First-principles data

compound, symmetry, case, theory, remark, separation of the germanium–tellurium neighbours most extended by the load when sheared to 4.4% strain [Å]
rhombohedral GeTe (germanium(II) telluride), "R3m, #160", "polar rhombohedral structure, shear on the (01-1-1) plane along [10-11], other stress components relaxed", DFT-r2SCAN, "past the peak, where the crystal may have given way", 2.916